DFT results

HSE06 ΔSCF on r2SCAN+rVV10 geometries run on β-Si3N4(0001) with 6.0 NH2 and 6.0 NH per nm², C atom (in a molecule with no bond to the surface; bonded to N and 3 C; one of 2 alike) of intact adsorbed W(NtBu)2(NMe2)2, coverage 0.67 per nm² (remark: its lab check passed, but had no case like this) finished: core-level C 1s binding energy (from the vacuum level of the adsorbate-free surface, calibrated to one measured line) = 290.30 eV
HSE06 run on aluminum substituting for zirconium near the interface of amorphous ZrO2 on amorphous Al2O3, z = 4.7 Å into a-ZrO2 (z = 0 at interface 1), bonding neighbors: 6 O (remark: one site in one model) finished: net spin moment (charge state +1) = 0.00 μB, length of the Al atom's shortest bond, to O (charge state +1) = 1.790 Å, intrinsic atomic orbital (IAO) charge of the Al atom (charge state +1) = 1.20 e
optB88-vdW//rev-vdW-DF2 run on SiH3CH3* dissociation to CH3* and SiH3* on the Si-terminated TaSi2(10-12) surface at a precoverage of 6.5 I nm⁻², slab area 1.53 × 10⁻¹⁴ cm² per cell (remark: the same calculation in rev-vdW-DF2 missed its lab check on clean surfaces' barriers; the surface itself rearranges; the layer rearranges into a higher form than its reference, and a lower one may exist; an adsorbed state may be short-lived; the barrier may be far too high, as the path may not begin at the reactant's lowest pose; the search may have missed a lower arrangement of the layer; only an estimate, as no saddle converged) finished: reverse activation barrier from the separately adsorbed products = 0.52 eV
transition-state theory on RPBE//r2SCAN+rVV10 run on bare monoclinic-phase HfO2(-111), reaction AlMe2* → AlMe* + Me* (further dissociation; following AlMe3 → AlMe2* + Me*; the grafted Al is bonded to two O of the surface), simulation box cross-sectional area: 1.31 nm2 (remark: not checked against measurements) finished: log10 of the rate constant of crossing the barrier in s⁻¹ (100 °C) = -1.5, log10 of the rate constant of crossing the barrier in s⁻¹ (200 °C) = 1.4, log10 of the rate constant of crossing the barrier in s⁻¹ (300 °C) = 3.3, log10 of the rate constant of crossing the barrier in s⁻¹ (400 °C) = 4.6
LDA run on bilayer of GaSe-type Ga2SSe (Se-Ga-Ga-S from the bottom) on GaS sliding from AbbA BaaB to AbbA CbbC stacking, site order bottom to top, uppercase = anion, coherently strained layers (remark: not checked against measurements) finished: lattice constant = 3.574 Å, change in the electrostatic potential step (vacuum above minus below) = 4.3 mV, switchable 2D polarization (half the magnitude of the change in the vertical dipole per area) = 0.019 pC/m, sliding barrier (out of AbbA BaaB stacking) = 14.38 meV per unit cell, sliding barrier per area (out of AbbA BaaB stacking) = 1.300 meV/Å², sliding barrier (out of AbbA CbbC stacking) = 9.65 meV per unit cell
PBEsol + harmonic transition-state theory on rescaled r2SCAN geometries and vibrations run on orthorhombic TiSi2 [Cmcm], interstitial P (P_i) diffusion, in its stable configuration P displaces Si and occupies its site, along [001], where diffusion is fastest (remark: not checked against measurements; the lowest interstitial has a host atom off its site, which may take a high barrier to reach; in the undisturbed crystal it would dissolve less, bind to vacancies more strongly and perhaps move faster; one saddle of the network is mostly a move of host atoms, with an assumed prefactor; a lower path may have been missed; most of the impurity would be trapped at vacancies, so a measured diffusivity would be lower; reaching this path from the most stable site may cost more) finished: log10 of the diffusivity in m²/s (100 °C) = -17.6, log10 of the diffusivity in m²/s (400 °C) = -13.1, log10 of the diffusivity in m²/s (800 °C) = -11.0, activation energy of diffusion (Arrhenius slope at 400 °C) = 0.75 eV, log10 of the diffusion prefactor D0 in m²/s (400 °C) = -7.4
r2SCAN run on a Si vacancy near the interface of HfO2 on Si(001), 4.6 Å into the Si from interface 2, the lower (001) face of Si against HfO2, at a site bonded to 4 Si (remark: one site in one model; a nearby site is lower; a lower state of another sort isn't counted; the defect moves or rebonds away from this site; not converged with the cell's size; the same calculation in HSE06 missed its lab check) finished: transition level above valence band of Si (0/-1) = 0.62 eV
HSE06-D3(BJ)//r2SCAN+rVV10 run on amorphous HfOF2 (a-HfOF2), reaction Hf(PMe3)2* + 4 F* → Hf vacancy + HfF4(PMe3)2(g) at a top Hf atom (originally bonded to 6 F), periodic surface cell, 1.39 nm² in area (remark: not checked against measurements; a state may be metastable; one site of one small amorphous model) finished: desorption energy of the etch product = 3.35 eV
transition-state theory with Eckart tunneling on ωB97M-V//ωB97X-D3(BJ) run on the gas-phase abstraction NbF5 + GeH3 → NbF4 + GeH3F (remark: not checked against measurements) finished: log10 of the reaction probability per collision (100 °C, high-pressure limit) = -6.5, log10 of the reaction probability per collision (200 °C, high-pressure limit) = -6.0, log10 of the reaction probability per collision (300 °C, high-pressure limit) = -5.6, log10 of the reaction probability per collision (400 °C, high-pressure limit) = -5.4
r2SCAN with HSE06 band edges run on ferroelectric SrBi2Ta2O9, Se substituting for O, at the 8b Wyckoff position, CN = 1 (Ta), d_avg = 1.89 Å, growth conditions most favourable for incorporation, Δμ(Se) = 0 eV, Δμ(O) = -1.52 eV, zero = pure element (remark: an unsure finite-size correction; not checked against measurements) finished: formation energy with Fermi level at valence band top (charge +6) = -10.34 eV
PBEsol on r2SCAN geometries run on tetragonal Nb4N3 [I4/mmm], Bi dissolved, Δμ_i ≤ 0 and vacancy E_f ≥ 0 as the only bounds on the rich limits, no limits from other compounds (remark: the same calculation in r2SCAN missed its lab check; this route is in doubt) finished: equilibrium activation energy of diffusion by Nb vacancies, from its most stable site (Nb-rich) = 5.12 eV, equilibrium activation energy of diffusion by Nb vacancies, from its most stable site (N-rich) = 3.08 eV
r2SCAN+rVV10 run on La2Si2O7 in non-crystalline form, one H2O molecule (remark: not checked against measurements; a learned potential made the glass; for the intact gas, which may also react with the glass; in some cells counted from a lower form of the glass, or a lower site may be missing, or the energy may include a settling of the glass) finished: solution energy at the lowest site (from the free gas, negative if bound, median over 5 cells) = -1.07 eV, solution energy at the lowest site with zero-point energy (from the free gas, negative if bound, median over 5 cells) = -0.97 eV
r2SCAN run on amorphous gallium zinc oxide with an atomic Ga:Zn ratio of 1:1, Zn atom (bonded to 4 O; 3.80 Å from the defect) at interstitial H (charge -1; as H on metal; nearest metals Zn at 1.6 Å, Zn at 1.8 Å, Ga at 3.1 Å, Ga at 3.2 Å and Zn at 3.3 Å) (remark: not checked against measurements; a learned potential made the glass; usually not the lowest form at this charge; without the cell's charged background, about 0.2 eV higher per unit of positive charge; with the core hole its sign may differ) finished: initial-state Zn 1s binding-energy shift (relative to its element's mean in the defect-free film) = -0.70 eV, initial-state Zn 1s binding-energy shift (relative to the same atom without the defect) = 0.10 eV
r2SCAN+rVV10//rev-vdW-DF2 run on Al(CH3CH(CH2)CH3)2(Me-amd) adsorbed on Al-terminated Ni2Al3(10-11), Me-amd: N,N'-dimethylacetamidinate (remark: the same calculation in rev-vdW-DF2 missed its lab check on binding energies) finished: harmonic free energy of adsorption at 10 Pa (200 °C) = -0.74 eV, harmonic free energy of adsorption at 10 Pa (300 °C) = -0.37 eV, harmonic free energy of adsorption at 10 Pa (400 °C) = -0.01 eV
ωB97M-V/SMD//B3LYP-D4 with no outer waters run on aqueous conversion of [Sc(C2H4NO2)(OH)(H2O)4]⁺ (pentagonal bipyramidal, singlet, ligand bound by 1 amine N and 1 carboxyl O) to [Sc(C2H4NO2)(OH)(H2O)3]⁺ (octahedral, singlet, ligand bound by 1 amine N and 1 carboxyl O), balanced by liquid water; ligand, in any protonation state: glycinate (remark: not checked against measurements) finished: standard Gibbs energy change at 25 °C = -3.4 kJ/mol
PBEsol run on phosphorus at the Σ11 (113)[1-10] symmetric tilt boundary of body-centered cubic Mo, 1 solute atom per 0.99 nm² (remark: the same calculation in r2SCAN missed its lab check) finished: segregation energy from a substitutional site in bulk Mo (negative if bound) (most stable site) = -2.04 eV